According to r2SCAN+D3(BJ), VMoS3Se [P3m1] has a volume per atom of 18.3 Å3/atom.